Calculated properties

r2SCAN shifted to the HSE06 gap gives rhombohedral B36 C1 Mg3 Si9 in R3m, no. 160 a refractive index at 589 nm (across c) of 3.29 and a refractive index at 589 nm (along c) of 3.16. r2SCAN shifted to the HSE06 gap + spin-orbit coupling predicts that trigonal Bi1 Cd1 Cl6 Fr1 in P312, no. 149 has a refractive index at 589 nm (across c) of 1.87 and a refractive index at 589 nm (along c) of 1.85. r2SCAN+U shifted to the HSE06 gap gives Li4NiPtO6 in C2 a refractive index at 589 nm (perpendicular to the ab plane) of 2.54, a refractive index at 589 nm (along b) of 2.92 and a refractive index at 589 nm (along a) of 2.97. r2SCAN+U shifted to the HSE06 gap predicts that monoclinic F8 Sr2 U1 in C2/m, no. 12 has a refractive index at 589 nm (along b) of 1.58, a refractive index at 589 nm (nearly perpendicular to the bc plane) of 1.58 and a refractive index at 589 nm (at 8° from c) of 1.60. r2SCAN+rVV10 shifted to the HSE06 gap predicts that monoclinic Ag2 Ba2 Se3 in C2/m, no. 12 has a refractive index at 589 nm (at 19° from a) of 2.71, a refractive index at 589 nm (at 51° from c) of 2.85 and a refractive index at 589 nm (along b) of 2.86. r2SCAN shifted to the HSE06 gap gives hexagonal Ga1 Mn1 S7 Y3 in P6_3, no. 173 a refractive index at 589 nm (across c) of 2.61 and a refractive index at 589 nm (along c) of 2.69. r2SCAN+U shifted to the HSE06 gap predicts that monoclinic Cr1 Mn1 O5 Y1 in P2_1/c, no. 14 has a refractive index at 589 nm (nearly perpendicular to the ab plane) of 2.46, a refractive index at 589 nm (along b) of 2.46 and a refractive index at 589 nm (at 7° from a) of 3.37. r2SCAN+rVV10 shifted to the HSE06 gap predicts that monoclinic S4 Si1 Tl4 in Cc, no. 9 has a refractive index at 589 nm (along c) of 2.92, a refractive index at 589 nm (perpendicular to the bc plane) of 3.00 and a refractive index at 589 nm (along b) of 3.09.